| Formula | Symmetry | Case | Functional | Remark | Result |
|---|---|---|---|---|---|
| a-SiO_x with x = 1.75 (simulation cell: Si<sub>40</sub>O<sub>70</sub>) | - | reaction Si-Si + HCl → Si-Cl + H-Si of one molecule with one Si-Si bond, at one 2.34 Å bond picked as typical, with the attacked Si bonded to 3 O and 1 Si, and the leaving Si to 3 O and 1 Si at angles of 102°, 115° and 120° to the bond | PBE0-D3(BJ) on r2SCAN+rVV10 geometries | the glass is a bond-switching model; the highest of 2 saddles | calculated E<sub>LUMO</sub> − E<sub>HOMO</sub> at Γ for the TS cell 6.27 eV |
| amorphous oxide of In and Ga in the atomic ratio 2:1 | - | O atom (bonded to 1 In and 2 Ga; 2.97 Å from the defect) at interstitial H (charge +1; as a hydroxyl; nearest metals In at 2.5 Å, Ga at 2.6 Å, In at 2.6 Å, Ga at 2.8 Å and In at 2.8 Å) | HSE06 on r2SCAN geometries | such values missed their lab check; a learned potential made the glass | ¹⁷O quadrupolar coupling constant C_Q 5.75 MHz |
| (101) surface of α-cristobalite SiO<sub>2</sub> with a single-silanol density of 4.9 nm⁻² | - | Sb atom (in C2H6OSSb; bonded to O and S, and to O of the surface) of the adsorbed product of the step O-Sb(OEt)2* + H2S → O-Sb(OEt)(SH)* + EtOH (earlier: Sb(OEt)3 binds at O-H and loses OEt as EtOH), coverage 0.61 per nm² | r2SCAN ΔSCF on r2SCAN+rVV10 geometries | not checked against measurements; the product may have lower forms | initial-state part of the Sb 3d5/2 shift (relative to Sb bonded to 3 O in gaseous Sb(OEt)3) 1.04 eV |
| α-Al<sub>2</sub>O<sub>3</sub> | R-3c, #167 | (C<sub>Al</sub>–Y<sub>Al</sub>) defect complex, charge +2, C1 symmetry, local vibrational mode: the 2nd highest of 3 | PBEsol at r2SCAN's lattice | its lab check passed, but had no case like this | harm. freq. 1394 cm^-1 |
| HfO<sub>2</sub> (hafnium oxide) | - | O primary knock-on atom (PKA), monoclinic baddeleyite structure, axes a < b < c, β = 99°, bonded to 3 Hf, 192-atom cell at 0 K | r2SCAN molecular dynamics | this method missed its lab check in oxides | average threshold displacement energy for any permanent damage, averaged over 6 random recoil directions 43.3 eV; lowest displacement threshold among 12 trial directions, for any lasting damage 21.6 eV; mean threshold displacement energy for a Frenkel pair, not necessarily of the struck atom, over 6 random directions 43.3 eV; E<sub>d</sub>,min for a Frenkel pair of any atom, not just the primary knock-on atom, over 12 directions tried 21.6 eV |
| aqueous-phase H<sub>2</sub>O<sub>2</sub> oxidation of the Si(SiH<sub>3</sub>)F<sub>2</sub>-SiH<sub>3</sub> cluster model of Si at its Si-Si bond | - | 2 further explicit waters, etchant at 1 mol/L, multistep oxidation | LC-ωPBE-D3(BJ)/SMD//B3LYP-D4 | this method missed its lab check | maximum Gibbs energy rise from the reactants or any minimum to a later transition state at 25 °C 76.2 kJ mol⁻¹; per-bond log10 TST rate (rate in s⁻¹) for 1 M etchant at T = 25 °C -0.6 |
| AlN (aluminum nitride) | - | vanadium on the Al site, net spin 0 μB at charge +2 and 1 μB at charge +1 | DD-r2SCAN | such values missed their lab check | PL band width W(0 K) for electron capture by the +2 state 0.66 eV; PL FWHM (0 K, hole capture, initial charge +1) 0.63 eV |
| Mo | Im-3m | O-O pair (interstitial O), 108-site supercell, 2.30 Å apart, sharing 2 host neighbours, each O beside 4 Mo | r2SCAN meta-GGA | not checked against measurements; the interaction reaches far, so further shells and periodic images may matter | E<sub>bind</sub> (> 0 attractive, < 0 repulsive) 0.944 eV |
| Si | - | (In<sub>Si</sub>–Cr<sub>i</sub>) defect complex, charge +1, spin 2, about Cs symmetry, nucleus: Cr with 9 Si at 2.52 to 2.85 Å and 1 In at 2.61 Å, part of the defect and with the most spin | HSE06 hybrid DFT | - | Voronoi spin population of the atom 3.798 electrons; s-orbital spin population in the atom's PAW sphere 0.038 electrons; N<sub>p</sub>↑ − N<sub>p</sub>↓ in the atom's PAW sphere 0.038 electrons; integrated d spin density inside the atomic PAW sphere 3.541 electrons |
| bare monoclinic ZrO2(-111) | - | C atom (bonded to O and Co; one of 5 alike) of intact adsorbed dicobalt hexacarbonyl tert-butylacetylene, coverage 0.75 per nm² | r2SCAN ΔSCF on r2SCAN+rVV10 geometries | its lab check passed, but had no case like this; at best metastable, as a reacted form is lower; less sure, as electrons probably drifted into a level that the hole pulls down | binding energy E<sub>b</sub> of the carbon 1s level with respect to the vacuum level of the surface without adsorbates (calibrated to one measured line) 292.04 eV |
| initially bare W(110) after adding 14.2 F per nm² | - | one impact of a neutral 15 eV Ar atom, incident along the normal, aimed at a point 0.1 Å from the middle of the widest gap between the top atoms, on a line that passes 1.92 Å from F 1.6 Å above the top and 1.74 Å from F 1.2 Å above the top, slab at 0 K, depths below the host's highest atom, negative above it | r2SCAN molecular dynamics | one trajectory, not a mean | E<sub>kin</sub>,slab(t = 55.1 fs) 4.92 eV; E<sub>kin</sub>,slab(t = 69.2 fs) 4.89 eV; E<sub>kin</sub>,slab(t = 82.9 fs) 3.91 eV; E<sub>kin</sub>,slab(t = 96.1 fs) 3.87 eV; E<sub>kin</sub>,slab(t = 109.1 fs) 4.03 eV; E<sub>kin</sub>,slab(t = 150.1 fs) 3.91 eV |
| CH<sub>3</sub>OH on the COD-covered Ru(0001) surface (1.3 COD nm⁻²) | - | 1.59 nm² cell, cod: 1,5-cyclooctadiene | r2SCAN+rVV10//rev-vdW-DF2 | the same calculation in rev-vdW-DF2 missed its lab check on clean surfaces | adsorption energy (negative values indicate binding) -0.74 eV |
| InGaZnO<sub>4</sub> (indium gallium zinc oxide) | P2/m, #10 | (N<sub>O</sub>–Si<sub>Ga</sub>) defect complex, with its cations ordered, on the O site with 2 Ga + 2 Zn neighbours at a mean 2.03 Å, net spin 0 μB at charge +2 and 1 μB at charge +1, in a metastable form at charge +2 | DD-r2SCAN | a lower electronic state was found; one vibration describes it poorly; from an extrapolated curve; such values missed their lab check | HR factor, q = +1, starting at the q = +2 geometry 140 |
| Co at a Ni site of the [1-10] Σ9 (221) symmetric tilt grain boundary in NiAl with the CsCl structure | - | substituting for Ni 2.8 Å from the boundary plane, one solute atom per 0.74 nm² | r2SCAN meta-GGA | not checked against measurements | impurity segregation energy with respect to a substitutional lattice site in bulk NiAl (negative if bound) 0.18 eV |
| gaseous AlH3(NEtMe2) | - | name: (ethyldimethylamine)trihydridoaluminium (DMEAA) | G0W0@ωB97X-D3(BJ)//ωB97X-D3(BJ) | not checked against measurements | binding energy of occupied level 2, counted from the highest, with levels of like energy grouped 11.1 eV; binding energy of occupied level 3, counted from the highest, with levels of like energy grouped 13.2 eV; binding energy of occupied level 4, counted from the highest, with levels of like energy grouped 13.3 eV; binding energy of occupied level 5, counted from the highest, with levels of like energy grouped 13.4 eV; binding energy of occupied level 6, counted from the highest, with levels of like energy grouped 13.7 eV; binding energy of occupied level 7, counted from the highest, with levels of like energy grouped 14.1 eV |
| gaseous SeI3 | - | name: selenium triiodide | binary-encounter-Bethe (BEB) theory on G0W0 levels//ωB97X-D3(BJ) | not checked against measurements | total ionisation cross section σ<sub>ion</sub> for 70 eV electrons 21.2 Å²; total ionisation cross section σ<sub>ion</sub> for 100 eV electrons 19.1 Å²; total ionisation cross section σ<sub>ion</sub> for 200 eV electrons 13.7 Å²; total ionisation cross section σ<sub>ion</sub> for 500 eV electrons 7.40 Å²; total ionisation cross section σ<sub>ion</sub> for 1000 eV electrons 4.34 Å² |
| solid Fe(C8H7)(C5H5) (C8H7 has SMILES CC#Cc1ccc[cH-]1) | - | molecular crystal, space group P-1, 4 formula units per primitive cell | rev-vdW-DF2 | this method missed its lab check on differences between like compounds; this functional's sublimation energies depend on the pseudopotentials | sublimation energy excluding zero-point and thermal contributions 101.3 kJ mol⁻¹; latent heat of sublimation at 298 K 95.3 kJ mol⁻¹; E(unrelaxed isolated molecule) − E(crystal per molecule) 103.2 kJ mol⁻¹; monomer relaxation energy E(optimized) − E(crystal geometry) -2.0 kJ mol⁻¹ |
| 2H-WSe<sub>2</sub> | P6<sub>3</sub>/mmc, #194 | (O<sub>Se</sub>–Ta<sub>W</sub>) defect complex, 2H polytype, at the measured lattice, charge -1, atom: Ta with 1 O at 2.08 Å and 5 Se at 2.56 to 2.57 Å, part of the defect | r2SCAN meta-GGA | - | ground-state Bader charge of Ta 1.69 e |
| CaMgSi<sub>2</sub>O<sub>6</sub> in the amorphous state | - | reaction Mg-O + NH3 → Mg-NH2 + H-O of one molecule with one Mg-O bond, at the bond with the lowest transition state found | r2SCAN+rVV10 | barely checked against measurements; a learned potential made the glass; probably about 0.2 eV too low, to judge by coupled cluster on molecules; the search is unsure in glasses with a metal; not counting bonds whose product is barely a minimum | activation energy E<sub>a</sub> from the lowest-energy pre-reaction state at the bond 1.29 eV |
| (111) surface of iridium with 25% of its fcc hollows occupied by oxygen in a 2×2 superstructure | - | Cl atom (in Cl3MoO; bonded to Mo, and to Ir of the surface) of reacted MoOCl4 (split into Cl3MoO (on Ir and O) and Cl (on Ir)), coverage 0.98 per nm² | PBEsol ΔSCF on r2SCAN+rVV10 geometries | its lab check passed, but had no case like this; other products may be lower | Cl 2p3/2 binding energy (referenced to the Fermi level, calibrated to one measured line) 198.22 eV |
| InGaAs2 | - | recoiling In atom, CuAu-ordered zinc blende structure, bonded to 4 As, 144-atom cell at 0 K, kicked about 3° off [001], 50° from pointing at a bonded neighbour, on a line that passes 2.0 Å from the As atom 1.7 Å ahead, one trajectory after a recoil of 18.8 eV | HSE06 on r2SCAN geometries | not checked against measurements | excess energy of the relaxed damaged cell over the undamaged cell 5.49 eV |
| a free-standing (100) film of 6 cation layers cut from antipolar orthorhombic (Pbca) Hf0.5Zr0.5O2 | - | indexed on a 10.0 × 5.2 × 5.1 Å cell, Hf and Zr in alternate planes, with 1 NH3 taken up on each face per 27 Å² cell | r2SCAN+rVV10 | not checked against measurements; the bare film is only metastable; sensitive to the arrangement of H | ionization energy shift with respect to the bare film (referenced to the bulk band edge, average of both faces) -2.06 eV |
| gaseous FeCpH(CO) | - | name: carbonyl(cyclopentadienyl)hydridoiron | binary-encounter-Bethe (BEB) theory on G0W0 levels//ωB97X-D3(BJ) | not checked against measurements | total ionisation cross section σ<sub>ion</sub> for 50 eV electrons 17.4 Å²; total ionisation cross section σ<sub>ion</sub> for 70 eV electrons 18.8 Å²; total ionisation cross section σ<sub>ion</sub> for 100 eV electrons 18.8 Å²; total ionisation cross section σ<sub>ion</sub> for 200 eV electrons 15.7 Å²; total ionisation cross section σ<sub>ion</sub> for 500 eV electrons 9.66 Å²; total ionisation cross section σ<sub>ion</sub> for 1000 eV electrons 5.99 Å² |
| F-43m InAs host with scandium incorporated at 1.56% of the indium lattice positions (2.8×10²⁰ cm⁻³) | - | periodic array of neutral dopants, at the undoped r2SCAN+rVV10 lattice, no spin-orbit coupling | r2SCAN meta-GGA | not checked against measurements | conduction-band velocity normalised to the undoped value, after correction for supercell folding, at the energy to which one electron per dopant would fill the band 0.95; fraction of spectral weight remaining in the unfolded conduction band at the one-electron-per-dopant filling level 95 %; fraction of conduction-band weight on scandium at the level one electron per dopant would fill to 1.6 %; percentage contribution of the replaced atom to the undoped conduction band, at the level it would fill to if each dopant gave one electron 1.0 % |
| 4H-SiC | - | (As<sub>Si</sub>–V<sub>Si</sub>) defect complex, 4H polytype, charge -3, on the Si site with 4 C at 1.88 to 1.89 Å and the Si site with 4 C at 1.89 to 1.90 Å, atom: As with 4 C at 1.82 to 1.96 Å, part of the defect | r2SCAN ΔSCF | such values missed their lab check | As 3d binding energy minus that of arsenic substituting for silicon in charge state +1 -1.96 eV; As 3d initial-state CLS vs. As_Si (q = +1) -1.90 eV; As 3d XPS shift due to final-state effects (referenced to arsenic substituting for silicon in the +1 charge state) -0.06 eV |
| gaseous MoH2F2 | - | name: difluorodihydridomolybdenum | binary-encounter-Bethe (BEB) theory on G0W0 levels//ωB97X-D3(BJ) | not checked against measurements; a ground state's spin is unsure | total ionisation cross section σ<sub>ion</sub> for 10 eV electrons 0.0201 Å²; total ionisation cross section σ<sub>ion</sub> for 12 eV electrons 0.186 Å²; total ionisation cross section σ<sub>ion</sub> for 15 eV electrons 0.850 Å²; total ionisation cross section σ<sub>ion</sub> for 20 eV electrons 2.55 Å²; total ionisation cross section σ<sub>ion</sub> for 30 eV electrons 5.05 Å²; total ionisation cross section σ<sub>ion</sub> for 50 eV electrons 7.20 Å² |
| Co-Al compound CoAl | Pm-3m, #221 | under a constant hydrostatic pressure of 4 GPa, in tension along [111], other stresses relaxed, stress and strain counted from the hydrostatic state | GGA-PBEsol | - | true stress at 1% elongation 3.70 GPa; true stress at 2.5% elongation 8.62 GPa; true stress at 5% elongation 15.4 GPa; true stress at 7.5% elongation 20.6 GPa; true stress at 10% elongation 24.6 GPa; true stress at 12.5% elongation 27.6 GPa |
| dissociation of adsorbed N<sub>2</sub>H<sub>4</sub> into 2 adsorbed NH<sub>2</sub> on Rh(211) at an acac precoverage of 1.7 nm⁻² | - | 1.78 nm² cell, acac: acetylacetonate | RPBE//rev-vdW-DF2 | - | activation barrier relative to the adsorbed reactant 0.31 eV; E<sub>a</sub>,rev (from separately adsorbed products) 2.38 eV |
| Ge | - | (C<sub>Ge</sub>–V<sub>Ge</sub>) defect complex, in its lowest form at each charge | r2SCAN meta-GGA | the spin is unsure | Ω<sub>rel</sub> at q = 0 -31.4 Å³; minimum dE_f/dε over defect orientations for biaxial tensile strain in the (001) plane, charge state 0 161 meV/%; maximum dE_f/dε over defect orientations for biaxial tensile strain in the (001) plane, charge state 0 227 meV/%; lowest slope of formation energy vs. tensile strain among defect orientations, uniaxial stress along [110], charge 0 18 meV/%; strain derivative of the defect formation energy for uniaxial stress along [110] (tensile strain positive), charge state 0, maximum over defect orientations 204 meV/% |